r²SCAN run on GaTaCSn in P3m1, #156, at 1.5 GPa finished: density of states within about 0.2 eV of the Fermi level = 0.458 states/eV per atom
WC run on BiSrLa in Imm2, #44 finished: density of states within about 0.2 eV of the Fermi level = 1.106 states/eV per atom
GGA-PBEsol run on BaSb₂ in P2₁/m, #11 finished: density of states within about 0.2 eV of the Fermi level = 0.200 states/eV per atom
PBE+D3(BJ) run on AlBAs2 in P-6m2 (remark: doubtful) finished: density of states within about 0.2 eV of the Fermi level = 0.059 states/eV per atom
GGA-PBE run on MnCdTe₂ in P4/mmm, #123 (remark: not the ground state) finished: density of states within about 0.2 eV of the Fermi level = 0.297 states/eV per atom, mean Fermi velocity = 5.624 10⁵ m/s, spin polarisation near the Fermi level = 49.06 %, shear modulus (Hill average) = 23.38 GPa, Young's modulus (Hill average) = 60.53 GPa, largest spin moment on one atom = 4.420 μB
WC run on Mo₂Nb in P3̄m1, #164, +3.6% biaxial strain in the (0001) plane finished: density of states within about 0.2 eV of the Fermi level = 0.585 states/eV per atom, mean Fermi velocity = 7.176 10⁵ m/s
PW91 run on Pt₃NaB in P6/mmm, #191 finished: density of states within about 0.2 eV of the Fermi level = 0.307 states/eV per atom
WC run on Ti4Al2CN in P-3m1, -1.5% uniaxial strain along [1-100] finished: density of states within about 0.2 eV of the Fermi level = 0.446 states/eV per atom
r2SCAN+rVV10 run on NbMoS3Se in P3m1 finished: density of states within about 0.2 eV of the Fermi level = 0.432 states/eV per atom
AM05 run on Co₆VTa in P6̄m2, #187, at 12 GPa finished: density of states within about 0.2 eV of the Fermi level = 0.889 states/eV per atom
GGA-PBE run on CuCoTi₂ in P4/mmm, #123, -1% uniaxial strain along [100] finished: density of states within about 0.2 eV of the Fermi level = 1.149 states/eV per atom, mean Fermi velocity = 2.793 10⁵ m/s
LDA run on SiGe in P63/mmc (remark: doubtful) finished: density of states within about 0.2 eV of the Fermi level = 0.335 states/eV per atom
r²SCAN run on Ga₂Y in P6/mmm, #191 finished: density of states within about 0.2 eV of the Fermi level = 0.357 states/eV per atom, mean Fermi velocity = 6.938 10⁵ m/s, shear modulus (Hill average) = 63.54 GPa, Young's modulus (Hill average) = 151.5 GPa, elastic constant C11 = 200.9 GPa, elastic constant C12 = 56.47 GPa
r²SCAN run on IrRu₃ in Pmm2, #25, +1.5% biaxial strain in the (010) plane finished: density of states within about 0.2 eV of the Fermi level = 0.802 states/eV per atom, mean Fermi velocity = 5.858 10⁵ m/s, energy relative to the unstrained cell = 13.19 meV/atom, mean in-plane stress, positive in tension = 10.04 GPa
GGA-PBEsol run on IrV₂ZrSi₄ in Pm, #6 finished: density of states within about 0.2 eV of the Fermi level = 0.580 states/eV per atom
r²SCAN run on AgW₃Ta in Cm, #8, at 2.5 GPa finished: density of states within about 0.2 eV of the Fermi level = 0.610 states/eV per atom